First-principles data

At the r2SCAN+U level, BaMnF5 [C2/c, No. 15] shows a mh* (∥ c) of 1.1 m_0 and an effective hole mass parallel to b of 46 m_0.
At the DFT (r2SCAN) level, Pt2InGe [Pmmn, No. 59] shows a formation energy of -0.58 eV per atom.
At the r2SCAN shifted to the HSE06 gap level, PbB2S4 [Cccm, No. 66] shows a direct optical absorption onset E_onset at 1 μm⁻¹ of 3.39 eV, a computed offset of the absorption onset above the band gap of 0.58 eV, a direct optical absorption onset E_onset at 10 μm⁻¹ of 3.53 eV, a linear absorption coefficient (direct transitions, 589 nm) of 0.00 per μm and an ideal PCE at 0.5 μm absorber thickness (direct transitions only) of 1.8 %.
According to DFT (r2SCAN), TaRhB2 [Pnma, No. 62] has an imaginary part of the dielectric constant due to interband transitions at 3 eV of 15 and an imaginary part of the dielectric constant due to interband transitions at 5 eV of 11.
At the DFT (r2SCAN) level, TbNi4As2 [P4_2/mnm, No. 136] shows a ⟨q_Bader⟩(Tb) of 1.60 e, a ⟨q_Bader⟩(Ni) of -0.04 e and a ⟨q_Bader⟩(As) of -0.71 e.
At the r2SCAN+rVV10 level, C24H10Cl4N2 [C2/c] shows a ⟨q_Bader⟩(C) of 0.10 e, a ⟨q_Bader⟩(H) of 0.06 e, a ⟨q_Bader⟩(N) of -1.24 e and a ⟨q_Bader⟩(Cl) of -0.14 e.
At the hybrid DFT (HSE06) level, C26H28Cl2CuN4O8 [P-1, No. 2] shows a computed energy band gap of 3.51 eV.
At the r2SCAN+rVV10 shifted to the HSE06 gap level, C14H11ErN2O11 [P-1] shows a long-wavelength limit of the optical refractive index n∞ of 1.80, an optical dielectric constant of 3.24, a real refractive index (589 nm) of 1.86, a Δn (long-wavelength limit) of 0.411, a double refraction for 589 nm light of 0.471 and an Abbe number Vd of 18.